SevenNet-0 (machine-learned potential) run on HfCu2Si2 (#139) finished: Voigt–Reuss–Hill shear modulus = 34.79 GPa, aggregate Young's modulus Y (VRH) = 96.30 GPa, elastic constant C11 = 161.1 GPa, elastic constant C12 = 134.8 GPa, elastic constant C13 = 106.9 GPa, elastic constant C33 = 228.4 GPa
SCAN+rVV10 run on HfAuZnIn (#216) finished: calculated band gap = 0.00 eV
DFT-PBEsol run on CdSbO2Cl (P21/m) finished: electron band mass = 0.74 m_e
DFT-PBEsol run on Ta3ZrW2 (#123), [001] axis strained uniaxially by +3% finished: volume per atom = 17.8 Å^3/atom
PET-MAD-S 1.6 (machine-learned potential) run on Ru3ZnAl4 (Pmmm) (remark: without LO-TO splitting) finished: highest-frequency Γ mode without LO–TO splitting = 397 cm-1
rev-vdW-DF2 run on TiW3B4 (#25) finished: mean density of states in a window of roughly ±0.2 eV centred on EF = 0.343 states/eV per atom
r2SCAN+rVV10 run on Ni2Au (Fd-3m) finished: calculated band gap = 0.00 eV
DFT-PBEsol run on Cd4ZnS4Se (#160), (0001) biaxial strain, ε = +3.6% (remark: without LO-TO splitting) finished: highest-frequency Γ mode without LO–TO splitting = 307 cm-1
DFT-PBEsol run on CuInSn (#166) finished: minimum optical phonon frequency ω_min at the Γ point (imaginary modes negative) = 57.12 cm-1, ab-plane electron-phonon resistivity at 300 K = 8.288 μΩ-cm, phonon-limited resistivity along the c axis at 300 K = 7.772 μΩ-cm, λ = 0.396, electronic mean free path at T = 300 K = 13.52 nm
DFT-PBEsol run on Zn2CdHgSe4 (I-42m) finished: bulk modulus = 58 GPa
MACE-MPA-0 (machine-learned potential) run on SiGe (#24) finished: volume per atom = 21.7 Å^3/atom
DFT-HSE06 run on NbAg2Au (#139) finished: E_form = 0.32 eV atom⁻¹